Computed values

## beta-Si3N4 (space group P6_3/m), La_i migration, path: the lowest for long-range travel along one line, charge +3
PBEsol results
remark: not checked against measurements
minimum eigenvalue of ΔPij = Pij(saddle) − ⟨Pij(ground state)⟩, averaged over orientations, P being the elastic dipole tensor (positive for expansion): -2.4 eV
second-largest eigenvalue of the migration dipole tensor P_sad − ⟨Pgs⟩, ground state averaged over its orientations, positive sign for dilation: 0.5 eV
largest principal value of the saddle-point elastic dipole tensor relative to the orientationally averaged ground-state dipole tensor (positive for lattice expansion): 0.5 eV

## BH2OH* → BHOH* + H* on Ru(0001)
optB88-vdW//rev-vdW-DF2 results
remark: not checked against measurements; a bond is so stretched that an adsorbate may be little more than its pieces
reaction energy at infinite separation of the adsorbed species: -0.21 eV

## P-doped amorphous SiO2 (PSG) with eight Si atoms for every P atom (simulation cell Si32P4O74), reaction P-O + HCl → P-Cl + H-O of one molecule with one P-O bond, at one P–O–Si linkage of 143° chosen for a low-energy product, scissile bond 1.58 Å, 4 O around the attacked P, 1 P and 1 Si around the leaving O
r2SCAN+rVV10 results
remark: this method missed its lab check on reaction energies; the glass is a bond-switching model
Gibbs energy of reaction ΔrG (25 °C, all partial pressures 1 bar): 0.34 eV
Gibbs energy of reaction ΔrG (400 °C, all partial pressures 1 bar): 0.91 eV
Gibbs energy of reaction ΔrG (900 °C, all partial pressures 1 bar): 1.64 eV

## zinc-blende SiC, N_C-v_Si associate, 3C polytype, charge 0, spin 3/2, about C3v symmetry, nucleus: Si with 4 C at 1.84 to 1.90 Å, 1.84 Å from the atom with the most spin, mean of 6 alike
r2SCAN on HSE06 geometries results
remark: a state with opposed spins is lower; not HSE06's ground state
atomic spin population (Voronoi partitioning): 0.007 electrons

## step in which adsorbed TaBr5 and adsorbed AlCl2 react to give adsorbed TaBr4 and adsorbed AlBrCl2 on Al-terminated Al3Ta(110)
harmonic transition-state theory on RPBE//rev-vdW-DF2 results
remark: further bonds break past the saddle
log10 of the forward rate constant in s⁻¹ at 200 °C, per site at unit coverages: 10.0
log10 of the forward rate constant in s⁻¹ at 300 °C, per site at unit coverages: 10.4
log10 of the forward rate constant in s⁻¹ at 400 °C, per site at unit coverages: 10.7
log10 kb (s⁻¹ per site, unit coverages) at 300 °C: -2.0

## amorphous SiO2 (4.1 OH/nm²), etch step (*O)3Si(OH) + HF(g) + NH3(g) → (*O)2SiF(OH) + *OH + NH3(g) (HF breaking the Si-O back bond, with NH3 as the proton's relay), starting geometry around one Si atom: Si-O bonds of 1.60, 1.63, 1.64 and 1.64 Å, in a cell of 1.45 nm²
transition-state theory on HSE06-D3(BJ)//r2SCAN+rVV10 results
remark: r2SCAN+rVV10 missed its lab check on barriers; a higher saddle may lie on the way; one patch of a glass that a learned potential made; one site of one small amorphous model; the products lie above the transition state; the saddle covers only a later part of the step; the surface is metastable, as it has a lower form
log10 of the rate constant (s⁻¹) from the adsorbed state at 25 °C: -2.4
log10 of the rate constant (s⁻¹) from the adsorbed state at 250 °C: 4.0
log10 of the rate constant (s⁻¹) from the adsorbed state at 600 °C: 7.5

## interstitial O2 molecule in a-InGaO with In:Ga = 2:1, next to a cavity, relaxed structure at charge 0: triplet O2 bound to In through one O at 2.46 Å, second O not metal-bound
r2SCAN results
remark: a learned potential made the glass; not checked against measurements, and a related check on crystals missed; one site in one model
effective correlation energy U: 0.52 eV

## gas-phase dissociative ionization e⁻ + AlH(NEtMe) → AlH⁺ + NEtMe + 2 e⁻
r2SCAN-D4//ωB97X-D3(BJ) results
remark: not checked against measurements
thermochemical threshold Eth(0 K): 10.61 eV

## Cu self-adatom on fcc Cu(331), ideal bulk-truncated surface
r2SCAN results
remark: not checked against measurements
Vineyard attempt frequency across [-110]: 55 THz
ν_imag at the saddle point (magnitude), across [-110]: 1.8 THz

## O-atom loss on electron ionization of gaseous OsOF (products: OsF⁺ + O + 2 e⁻)
B2GP-PLYP-D3(BJ)//ωB97X-D3(BJ) results
remark: not checked against measurements
thermochemical threshold Eth(0 K): 15.12 eV

## isolated Li atom on a suspended pristine 1T-HfS2 monolayer
rev-vdW-DF2 on r2SCAN+rVV10 geometries results
remark: not checked against measurements; may not be converged
trans-sheet penetration energy barrier measured from the as-landed position: 3.65 eV

## Ta(CH3)2(NH3)Cl2* → Ta(CH3)2Cl2* + NH3* on the N-terminated ε-TaN(10-11) surface
harmonic transition-state theory on optB88-vdW//rev-vdW-DF2 results
remark: the same calculation in rev-vdW-DF2 missed its lab check on barriers; a stray imaginary mode, so a lower structure may lie near
200 °C forward rate constant, log10(k/s⁻¹): 4.5
300 °C forward rate constant, log10(k/s⁻¹): 6.1
400 °C forward rate constant, log10(k/s⁻¹): 7.3
log10 kb (s⁻¹ per site, unit coverages) at 300 °C: -0.1

## gas-phase bond cleavage in IrO2F2⁻ yielding IrOF2 + O⁻
ωB97M-V//ωB97X-D3(BJ) results
remark: not checked against measurements; unsure, as CCSD(T) disagrees
ΔE of dissociation at 0 K: 5.83 eV

## m-ZrO2, v_O-v_O associate, charge +1, spin 1/2, on the O site with 4 Zr at a mean 2.21 Å and the O site with 3 Zr at a mean 2.09 Å, about C1 symmetry, nucleus: O with 3 Zr at 2.06 to 2.12 Å, 3.63 Å from the atom with the most spin
DD-PBE0 on HSE06 geometries results
a_iso(¹⁷O): -7.14 MHz
¹⁷O axial hyperfine parameter b with A∥ = a + 2b: -2.74 MHz
eQV_zz/h at the ¹⁷O nucleus: 0.76 MHz
atomic spin population (Voronoi partitioning): 0.039 electrons

## clean NiAl(110) slab, surface Al atom (bonded to 6 Ni and 2 Al, and to 2 F of the adsorbate; 0.5 Å above the adsorbate-free surface's top heavy atom) beside reacted WF6 (split into F5W (on Al and Ni) and F (on Al)), adsorbate coverage of 1.08 per nm²
RPBE ΔSCF on r2SCAN+rVV10 geometries results
remark: its lab check passed, but had no case like this; its calibration, in a metal, may not carry over; other products may be lower
binding energy of the Al 2p3/2 photoemission line (zero at the Fermi level, calibrated using one measured line): 73.66 eV

## electron-attachment-induced dissociation of gaseous XeF into F⁻ and a neutral xenon atom
PBE0-D3(BJ)//ωB97X-D3(BJ) results
remark: not checked against measurements
thermochemical threshold Eth(0 K): -2.84 eV

## CH2CHCHCH adsorbed on Si-terminated tetragonal MoSi2(112)
rev-vdW-DF2 results
remark: this method missed its lab check
ΔE_form (ref. CH4(g) and H2(g)): 3.28 eV

## CH3C(CH2)O* → CH3C(CH)O* + H* on Mo(110)
harmonic transition-state theory on RPBE//rev-vdW-DF2 results
200 °C forward rate constant, log10(k/s⁻¹): 9.3
300 °C forward rate constant, log10(k/s⁻¹): 10.0
400 °C forward rate constant, log10(k/s⁻¹): 10.5
log10 kb (s⁻¹ per site, unit coverages) at 300 °C: 5.5

## θ-Al2O3, v_O-v_O associate, lowest-energy configuration for each charge state
r2SCAN results
remark: not checked against measurements
relaxation volume at charge -1, Fermi level at the top of the valence band: -1.3 Å3
V_rel (q = -1, EF = CBM): -8.4 Å3

## orthorhombic (Pca2_1) Hf0.5Zr0.5O2(001) ferroelectric capacitor with Ta-terminated TaN(111) electrodes at zero bias, 8 cation planes thick, ordered alloy, rock-salt TaN strained to fit the film, abrupt single-domain model, polarization counted from cubic fluorite, polarized from bottom to top, with one O moved from the film's outermost layer into the electrode at the top interface, one per 79 Å², neutral cell
r2SCAN+rVV10 results
remark: not checked against measurements; an electrode reconstructed; the vacancy moved or changed its form; the defect is spread over several sites
net electrons gained by the bottom electrode's host atoms from the defect (QTAIM): 0.03
ΔNe (Bader, defect to top electrode's own atoms): -0.16
Bader charge of the moved O: -1.38 e
depth of the moved O past the electrode's first metal plane: 1.64 Å

## gas-phase reaction Cu(hfac)(PMe3) → Cu(hfac) + PMe3, hfac: hexafluoroacetylacetonato
r2SCAN-D4//PBE0-D3(BJ) results
remark: this method missed its lab check
enthalpy of bond dissociation at 298 K: 220.9 kJ mol⁻¹

## amorphous TiO2, reaction Ti-O + H2O → Ti-OH + H-O of one molecule with one Ti-O bond, at one 1.88 Å bond picked for a low transition state, with the attacked Ti bonded to 5 O, and the leaving O to 3 Ti at angles of 101° and 127° to the bond
r2SCAN on r2SCAN+rVV10 geometries results
remark: barely checked against measurements; a learned potential made the glass; other bonds change too; probably about 0.2 eV too low, to judge by coupled cluster on molecules; the search is unsure in glasses with a metal; the attacked bond doesn't fully break
transition-state energy relative to the gas-phase molecule and pristine glass: -0.01 eV
E_act with respect to the molecule's most favorable state next to the bond: 0.74 eV

## splitting of chemisorbed CH3OH into adsorbed CH2OH and a hydrogen adatom on Si-terminated NbSi2(10-12)
harmonic transition-state theory on r2SCAN+rVV10//rev-vdW-DF2 results
remark: the same calculation in rev-vdW-DF2 missed its lab check on barriers
200 °C forward rate constant, log10(k/s⁻¹): -0.1
300 °C forward rate constant, log10(k/s⁻¹): 2.1
400 °C forward rate constant, log10(k/s⁻¹): 3.7
log10 kb (s⁻¹ per site, unit coverages) at 300 °C: -1.7
common logarithm of the reaction probability per molecule striking the surface from the gas at 300 °C: -8.5

## antiparallel bilayer PtS2 with AbC AcB stacking, εxx = εyy = -2%, atomic planes listed from the bottom, A/B/C for anions and a/b/c for cations
HSE06 on r2SCAN+rVV10 geometries results
remark: not checked against measurements
average electrostatic potential at the top-layer atoms relative to the bottom-layer atoms: 78.3 mV